- ordered NiGe0.25Si0.75 (Pm, #6), +0.75% shear strain between [100] and [001]: PBE mean distance to the nearest neighbour 2.305 Å, shortest distance from Si to its first shell of neighbours 2.284 Å, longest distance from Si to its first shell of neighbours 2.748 Å
- molybdenum diselenide, 2D form, +0.5% uniaxial strain in its plane, at right angles to a shortest lattice vector: PBE lowest optical phonon at the zone centre (negative if imaginary) 161.3 cm⁻¹